Calculations on trigonal W2CrSe4Te2 (space group P3m1) (-0.75% equibiaxial strain in (0001)) with GW (G0W0@PBE) yield a theoretical band gap of 0.77 eV.
With PBEsol, we obtain for tetragonal HfZrPt2AlBi (space group I-4) (uniaxial strain ε = +1% along [001]) a direction-averaged hole mass mh (harmonic mean) of 0.612 mₑ, an energy relative to the unstrained structure of 0.898 meV atom⁻¹ and a σ (uniaxial, tension positive) of 1.389 GPa.
Calculations on monoclinic Ti2AsPSe8 (space group C2/m) (-2.4% equibiaxial strain in (001)) with mBEEF yield an electronic density of states near the Fermi level (within about 0.4 eV) of 0.318 states/eV per atom.
Calculations on xenotime-type scandium phosphate (uniaxial ε_[100] = +2.4%, ε⊥ = 0) with r2SCAN yield an energy relative to the unstrained structure of 4.623 meV atom⁻¹ and a σ (uniaxial, tension positive) of 6.250 GPa.
With r2SCAN+D3(BJ), we obtain for orthorhombic C2N2S2Se (space group Pnma) (at 0.5 GPa) a direction-averaged hole mass mh (harmonic mean) of 2.072 mₑ.
With PET-OMat-S (machine-learned potential), we obtain for monoclinic Pd8Sn3Pb (space group Pm) (uniaxial strain ε = -1% along [100]) an energy relative to the unstrained structure of 0.308 meV atom⁻¹ and a σ (uniaxial, tension positive) of -0.575 GPa.
Calculations on trigonal MoSn3S2Se6 (space group P3m1) with rev-vdW-DF2 yield a mean atomic volume of 24.0 Å^3/atom.
Calculations on trigonal CaPb2Nb3O9 (space group P-3m1) with PBEsol yield a theoretical band gap of 0.00 eV.